DFT results

* NiIr$_{2}$Zn in C2/m, No. 12: r2SCAN interband part of Im ε(ω) at a photon energy of 0.5 eV 119, interband part of Im ε(ω) at a photon energy of 0.75 eV 68, interband part of Im ε(ω) at a photon energy of 1 eV 50, interband part of Im ε(ω) at a photon energy of 1.25 eV 41, interband part of Im ε(ω) at a photon energy of 1.5 eV 39, interband part of Im ε(ω) at a photon energy of 2 eV 23
* Sc$_{4}$C$_{2}$BiS in P-6m2, No. 187: r2SCAN interband part of Im ε(ω) at a photon energy of 0.5 eV 14, interband part of Im ε(ω) at a photon energy of 0.75 eV 17, interband part of Im ε(ω) at a photon energy of 1 eV 28, interband part of Im ε(ω) at a photon energy of 1.25 eV 10, interband part of Im ε(ω) at a photon energy of 1.5 eV 5.9, interband part of Im ε(ω) at a photon energy of 2 eV 12
* TbCd3 in P63/mmc: r2SCAN interband part of Im ε(ω) at a photon energy of 0.5 eV 96, interband part of Im ε(ω) at a photon energy of 0.75 eV 65, interband part of Im ε(ω) at a photon energy of 1 eV 42, interband part of Im ε(ω) at a photon energy of 1.25 eV 30, interband part of Im ε(ω) at a photon energy of 1.5 eV 24, interband part of Im ε(ω) at a photon energy of 2 eV 13
* Sc$_{4}$BiSb$_{2}$Te in P2/m, No. 10: r2SCAN+rVV10 interband part of Im ε(ω) at a photon energy of 3 eV 13, interband part of Im ε(ω) at a photon energy of 5 eV 7.3